When a Zn atom (neighbours O at 1.95, 1.99, 2.03 and 2.46 Å; H at 1.70 Å; nearest metal Zn at 2.92 Å; 1.7 Å from the defect) at an O vacancy holding one H (charge +1; as H on metal; the missing O was bonded to 1 In, 1 Ga and 2 Zn; nearest metals In at 1.9 Å, Zn at 2.0 Å, Zn at 2.1 Å, Ga at 2.2 Å and Ga at 3.6 Å) in a-In–Ga–Zn–O with cation ratio In:Ga:Zn = 2:1:1 is calculated with HSE06 ΔSCF on r2SCAN geometries (remark: not checked against measurements; a learned potential made the glass; without the cell's charged background, about 0.2 eV higher per unit of positive charge), the ΔE_B(Zn 2p) with respect to the pristine-film Zn average is 0.18 eV.
We ran HSE06 ΔSCF on r2SCAN geometries on Sn on Zn's site next to interstitial H in wurtzite ZnO (P63mc) (charge +1, atom: Zn with 4 O at 1.94 to 2.03 Å, 2.3 Å from the defect) (remark: such values missed their lab check, which had only other elements) and found that its change in zinc 2p binding energy from its perfect-crystal value is 0.68 eV.
When the nearest metal to an H on metal at an O vacancy holding one H (charge -1; with two electrons trapped on metals) in amorphous In-Ga-Zn oxide (In:Ga:Zn = 5:1:6) is calculated with r2SCAN ΔSCF (remark: not checked against measurements; a learned potential made the glass; without the cell's charged background, about 0.2 eV higher per unit of positive charge; most sites may ionize in a larger cell; some sites include a lasting rearrangement of the glass; most sites are probably less stable than at charge +1), the Zn 2p binding energy minus its mean value in the defect-free film (averaged over 4 Zn sites) is 0.13 eV, the lowest Zn 2p binding energy shift among 4 Zn sites with respect to the Zn average in the defect-free film is -0.06 eV and the ΔBE(Zn 2p) relative to the Zn mean in the defect-free film (max of 4 Zn sites) is 0.35 eV.
When a Zn atom (neighbours O at 1.97, 2.04 and 2.12 Å; H at 1.58 Å; nearest metal Zn at 2.78 Å; 1.58 Å from the defect) at an O vacancy holding two H (charge 0; as two H on metals; the missing O was bonded to 1 Ga and 3 Zn; nearest metals Ga at 1.9 Å, Zn at 2.0 Å, Zn at 2.0 Å, Zn at 2.3 Å and Ga at 3.4 Å) in a-In–Ga–Zn–O with cation ratio In:Ga:Zn = 1:3:6 is calculated with HSE06 ΔSCF on r2SCAN geometries (remark: not checked against measurements; a learned potential made the glass), the ΔE_B(Zn 2p) with respect to the pristine-film Zn average is 0.88 eV.
We ran r2SCAN ΔSCF on a Zn atom (neighbours O at 1.88, 1.89, 1.96 and 2.26 Å; nearest metal Ga at 2.83 Å; 3.77 Å from the defect) at interstitial H (charge +1; as a hydroxyl; nearest metals Ga at 2.2 Å, Zn at 2.3 Å, Zn at 2.4 Å, In at 3.1 Å and Ga at 3.1 Å) in low-density a-InGaZnO4 model with ρ = 4.75 g·cm⁻³ (remark: not checked against measurements; a learned potential made the glass; includes a lasting rearrangement of the glass; without the cell's charged background, about 0.2 eV higher per unit of positive charge) and found that its ΔE_B(Zn 2p) with respect to the pristine-film Zn average is 0.40 eV.
When a Zn atom (with a share of the trapped electrons; neighbours O at 1.94, 1.97 and 1.99 Å; nearest metal Ga at 2.49 Å; 2.74 Å from the defect) at interstitial H (charge -1; as a hydroxyl; nearest metals Ga at 2.5 Å, Ga at 2.5 Å, Zn at 2.6 Å, Zn at 2.7 Å and Ga at 3.1 Å) in amorphous GaZnO_x (Ga/Zn = 2/1) is calculated with HSE06 ΔSCF on r2SCAN geometries (remark: not checked against measurements; a learned potential made the glass; metals trap two of the electrons, and in HSE06 such forms are almost never as stable as charge +1; includes a lasting rearrangement of the glass; without the cell's charged background, about 0.2 eV higher per unit of positive charge), the ΔE_B(Zn 2p) with respect to the pristine-film Zn average is 0.11 eV.
We ran HSE06 ΔSCF on r2SCAN geometries on a Zn atom (neighbours O at 1.90, 1.97 and 2.02 Å; H at 1.72 Å; nearest metal Zn at 2.75 Å; 1.72 Å from the defect) at an O vacancy holding one H (charge -1; as H on metal; the missing O was bonded to 1 In and 2 Zn; nearest metals Zn at 1.8 Å, Zn at 2.0 Å, In at 2.2 Å, In at 3.2 Å and Zn at 3.3 Å) in amorphous InZnO_x (In/Zn = 1/2) (remark: not checked against measurements; a learned potential made the glass; it may ionize in a larger cell; metals trap two of the electrons, and in HSE06 such forms are almost never as stable as charge +1; without the cell's charged background, about 0.2 eV higher per unit of positive charge) and found that its ΔE_B(Zn 2p) with respect to the pristine-film Zn average is 0.22 eV.
We ran HSE06 ΔSCF on r2SCAN geometries on a Zn atom (with a share of the trapped electrons; neighbours O at 1.95, 1.98 and 2.10 Å; nearest metal Zn at 2.51 Å; 1.63 Å from the defect) at an O vacancy (charge 0; the missing O was bonded to 2 In and 2 Zn; nearest metals Zn at 1.6 Å, In at 2.0 Å, Zn at 2.2 Å, In at 2.6 Å and Zn at 2.7 Å) in amorphous InZnO_x (In/Zn = 1/3) (remark: not checked against measurements; a learned potential made the glass; it may ionize in a larger cell) and found that its ΔE_B(Zn 2p) with respect to the pristine-film Zn average is -0.26 eV.
We ran r2SCAN ΔSCF on the nearest metal to an H on metal at interstitial H (charge -1) in amorphous InZnO_x (In/Zn = 2/1) (remark: not checked against measurements; a learned potential made the glass; without the cell's charged background, about 0.2 eV higher per unit of positive charge; most sites probably have a lower form) and found that its Zn 2p binding energy minus its mean value in the defect-free film (averaged over 4 Zn sites) is -0.05 eV, its lowest Zn 2p binding energy shift among 4 Zn sites with respect to the Zn average in the defect-free film is -0.29 eV and its ΔBE(Zn 2p) relative to the Zn mean in the defect-free film (max of 4 Zn sites) is 0.16 eV.
We ran LAK ΔSCF on r2SCAN geometries on a Zn atom (neighbours O at 1.94, 1.96 and 2.00 Å; H at 1.68 Å; nearest metal Zn at 3.06 Å; 1.68 Å from the defect) at an O vacancy holding one H (charge +1; as H on metal; the missing O was bonded to 3 In and 1 Zn; nearest metals Zn at 1.7 Å, In at 2.2 Å, In at 2.5 Å, In at 2.6 Å and In at 3.4 Å) in a-In–Ga–Zn–O with cation ratio In:Ga:Zn = 3:1:2 (remark: not checked against measurements; a learned potential made the glass; includes a lasting rearrangement of the glass; without the cell's charged background, about 0.2 eV higher per unit of positive charge) and found that its ΔE_B(Zn 2p) with respect to the pristine-film Zn average is 0.40 eV.
We ran r2SCAN ΔSCF on HSE06 geometries on a Zn atom (bonded to 4 O at 1.94 to 2.00 Å; 4.1 Å from the defect's centre; 3.1 Å into the amorphous InGaZnO4 from the interface) at a Ga vacancy with added H (charge -2; 2.9 Å into the amorphous InGaZnO4 from the interface) in a stack of SiO2 on InGaZnO4 (both amorphous) (remark: atoms' shifts narrowly missed their lab check; one small model of the interface; includes a wider rearrangement of the stack) and found that its Zn 2p core-level shift relative to the same atom in the defect-free structure is -0.86 eV.
When Zn on Si's site next to interstitial H in diamond cubic Si (Fd-3m) (charge -1, atom: Zn with 1 H at 1.72 Å and 3 Si at 2.31 to 2.34 Å, part of the defect) is calculated with PBEsol ΔSCF on r2SCAN geometries (remark: such values missed their lab check, which had only other elements; one k-point can split like atoms by about 0.3 eV), the Zn 2p core-level shift with respect to Zn_Si in the -2 charge state is 0.69 eV.
We ran HSE06 ΔSCF on r2SCAN geometries on a Zn atom (with a share of the trapped electrons; neighbours O at 1.95 and 2.09 Å; nearest metal Ga at 2.49 Å; 1.45 Å from the defect) at an O vacancy (charge 0; the missing O was bonded to 1 Ga and 2 Zn; nearest metals Zn at 1.4 Å, Ga at 1.5 Å, Zn at 2.2 Å, Ga at 3.2 Å and Ga at 3.5 Å) in amorphous Ga-Zn oxide (Ga:Zn = 1:2) (remark: not checked against measurements; a learned potential made the glass) and found that its ΔE_B(Zn 2p) with respect to the pristine-film Zn average is 0.36 eV.
We ran r2SCAN ΔSCF on a Zn atom (neighbours O at 1.92, 1.96 and 1.98 Å; H at 1.74 Å; nearest metal Zn at 2.80 Å; 1.74 Å from the defect) at an O vacancy holding one H (charge +1; as H on metal; the missing O was bonded to 4 Zn; nearest metals Zn at 2.0 Å, Zn at 2.0 Å, Zn at 2.0 Å, Zn at 3.0 Å and Zn at 3.4 Å) in a-In–Ga–Zn–O with cation ratio In:Ga:Zn = 1:1:4 (remark: not checked against measurements; a learned potential made the glass; without the cell's charged background, about 0.2 eV higher per unit of positive charge) and found that its ΔE_B(Zn 2p) with respect to the pristine-film Zn average is 0.32 eV.
When a Zn atom (bonded to 4 O at 1.93 to 2.19 Å; 0.1 Å into the amorphous HfO2 from the interface) in a stack of HfO2 on InGaZnO4 (both amorphous) is calculated with HSE06 ΔSCF (remark: atoms' shifts narrowly missed their lab check; one small model of the interface; the band offset between the layers probably has the wrong sign), the Zn 2p binding energy shift relative to the average inside the amorphous InGaZnO4 is -0.69 eV.
When a Zn atom (neighbours O at 1.89, 1.93 and 1.99 Å; H at 1.66 Å; nearest metal Zn at 2.95 Å; 1.66 Å from the defect) at interstitial H (charge -1; as H on metal; nearest metals Zn at 1.7 Å, In at 1.9 Å, Zn at 2.5 Å, Zn at 3.2 Å and In at 3.3 Å) in amorphous InZnO_x (In/Zn = 1/1) is calculated with HSE06 ΔSCF on r2SCAN geometries (remark: not checked against measurements; a learned potential made the glass; usually not the lowest form at this charge; without the cell's charged background, about 0.2 eV higher per unit of positive charge), the ΔE_B(Zn 2p) with respect to the pristine-film Zn average is -0.26 eV.
When a Zn atom (neighbours O at 1.91, 1.97, 1.99 and 2.03 Å; nearest metal Ga at 2.89 Å) in a-In–Ga–Zn–O with cation ratio In:Ga:Zn = 3:1:1 (quenched structure 1, no defects) is calculated with r2SCAN ΔSCF (remark: not checked against measurements; a learned potential made the glass), the ΔE_B(Zn 2p) with respect to the pristine-film Zn average is -0.16 eV.
We ran r2SCAN ΔSCF on a Zn atom (neighbours O at 1.92, 1.99, 2.00 and 2.01 Å; nearest metal Zn at 2.91 Å) in a-In–Ga–Zn–O with cation ratio In:Ga:Zn = 2:2:1 (quenched structure 7, no defects) (remark: not checked against measurements; a learned potential made the glass) and found that its ΔE_B(Zn 2p) with respect to the pristine-film Zn average is -0.43 eV.
We ran HSE06 ΔSCF on r2SCAN geometries on a Zn atom (neighbours O at 1.89, 1.94, 2.03 and 2.22 Å; nearest metal Ga at 3.22 Å; 2.47 Å from the defect) at interstitial H (charge +1; as a hydroxyl; nearest metals In at 2.5 Å, Zn at 2.5 Å, Zn at 2.5 Å, Ga at 2.9 Å and In at 3.2 Å) in amorphous In-Ga-Zn oxide (In:Ga:Zn = 1:1:2) (remark: not checked against measurements; a learned potential made the glass; without the cell's charged background, about 0.2 eV higher per unit of positive charge) and found that its ΔE_B(Zn 2p) with respect to the pristine-film Zn average is 0.63 eV.
When a Zn atom (with a share of the trapped electrons; neighbours O at 1.98, 1.99 and 2.02 Å; nearest metal Ga at 2.36 Å; 4.23 Å from the defect) at an O vacancy holding one H (charge -1; as H on metal; the missing O was bonded to 2 In, 1 Ga and 1 Zn; nearest metals Ga at 1.8 Å, In at 1.9 Å, Zn at 2.6 Å, In at 3.0 Å and Ga at 3.6 Å) in a-In–Ga–Zn–O with cation ratio In:Ga:Zn = 1:3:2 is calculated with HSE06 ΔSCF on r2SCAN geometries (remark: not checked against measurements; a learned potential made the glass; it may ionize in a larger cell; metals trap two of the electrons, and in HSE06 such forms are almost never as stable as charge +1; without the cell's charged background, about 0.2 eV higher per unit of positive charge), the ΔE_B(Zn 2p) with respect to the pristine-film Zn average is -0.98 eV.
We ran HSE06 ΔSCF on a Zn atom (bonded to 4 O at 1.90 to 2.19 Å; 3.5 Å from the defect's centre; 0.4 Å into the amorphous InGaZn4O7 from the interface) at an O vacancy with added 2 H (charge +4; 1.6 Å into the amorphous Al2O3 from the interface) in a stack of Al2O3 on InGaZn4O7 (both amorphous) (remark: atoms' shifts narrowly missed their lab check; one small model of the interface; includes a wider rearrangement of the stack; atoms move off their sites; the passivant doesn't stay bonded at the defect) and found that its core-level shift (CLS) of Zn 2p from its mean binding energy inside the pristine (defect-free) amorphous InGaZn4O7 is 2.07 eV.
When a Zn atom (neighbours O at 1.95, 1.96, 1.97 and 2.07 Å; nearest metal Zn at 2.93 Å; 2.36 Å from the defect) at an O vacancy (charge +2; the missing O was bonded to 2 In and 2 Zn; nearest metals In at 2.2 Å, Zn at 2.3 Å, Zn at 2.4 Å, In at 2.5 Å and In at 3.4 Å) in a-In–Ga–Zn–O with cation ratio In:Ga:Zn = 4:2:3 is calculated with r2SCAN ΔSCF (remark: not checked against measurements; a learned potential made the glass; without the cell's charged background, about 0.2 eV higher per unit of positive charge), the ΔE_B(Zn 2p) with respect to the pristine-film Zn average is 0.33 eV.
When a Zn atom (with a share of the trapped electrons; neighbours O at 1.92, 1.97 and 2.08 Å; nearest metal Zn at 2.41 Å; 2.92 Å from the defect) at an O vacancy holding one H (charge -1; as H on metal; the missing O was bonded to 2 In and 2 Zn; nearest metals In at 2.2 Å, In at 2.2 Å, Zn at 2.5 Å, Zn at 2.9 Å and Zn at 3.0 Å) in amorphous In-Ga-Zn oxide (In:Ga:Zn = 2:1:2) is calculated with HSE06 ΔSCF on r2SCAN geometries (remark: not checked against measurements; a learned potential made the glass; it may ionize in a larger cell; metals trap two of the electrons, and in HSE06 such forms are almost never as stable as charge +1; includes a lasting rearrangement of the glass; without the cell's charged background, about 0.2 eV higher per unit of positive charge), the ΔE_B(Zn 2p) with respect to the pristine-film Zn average is -0.48 eV.
When a Zn atom (bonded to 3 O at 2.04 to 2.18 Å and 1 Ga at 2.41 Å; 3.4 Å from the defect's centre; 1.8 Å into the amorphous InGaZnO4 from the interface) at C on O's site with added H (charge +3; 0.3 Å into the amorphous InGaZnO4 from the interface) in a stack of Al2O3 on InGaZnO4 (both amorphous) is calculated with HSE06 ΔSCF (remark: atoms' shifts narrowly missed their lab check; one small model of the interface; includes a wider rearrangement of the stack; atoms move off their sites; a lower structure may be missing), the core-level shift (CLS) of Zn 2p from its mean binding energy inside the pristine (defect-free) amorphous InGaZnO4 is 0.63 eV.